Computed values

At the r2SCAN level, the (1 0 0) face of KLiCrO4 (#82) (film 11.0 angstroms in thickness) shows an ionization potential of 5.83 eV.

At the PET-OMat-S (machine-learned potential) level, B_{i}⁰ in Ga3BP4 (#38) (vs. pure elements, 32 atoms/cell) shows a formation energy of 1.25 eV.

At the optB88-vdW level, Ta2Nb2CN3 (#164) shows a D(E) averaged from about 0.2 eV below to about 0.2 eV above E_F of 0.388 states/eV per atom.

According to HSE06, the (110) surface of Cu3AsSe4 (Pmn21) (10.1 Å film) has a work function φ of 5.84 eV.

According to MS1, B_{i}⁰ in Sr4RuFe3O12 (#123) (40-atom supercell) has a D(E) averaged from about 0.4 eV below to about 0.4 eV above E_F of 0.161 states/eV per atom, a spin polarization ratio near the Fermi energy of -37.27 %, a total magnetic moment per cell of 28.88 μ_B and a maximum site-projected spin moment of 3.951 μ_B.

According to HSE06, Mg_{Mn} in LaMnAl3 (#166) (substitution level 1/7) has a substitution energy E_sub of 1.60 eV.

At the optB86b-vdW level, SrMg2PtGe (#107) (remark: doubtful: it includes the strain energy of another functional's geometry) shows a ΔE_f of -0.67 eV per atom.

At the HSE06 level, the (1 1 0) face of monoclinic HfO2 (#14) (film 7.2 angstroms in thickness) shows a mean nearest-neighbour distance of 2.011 Å, a height difference between the highest and lowest nuclei in the film of 5.672 Å and a shortest interatomic distance d_min of 1.928 Å.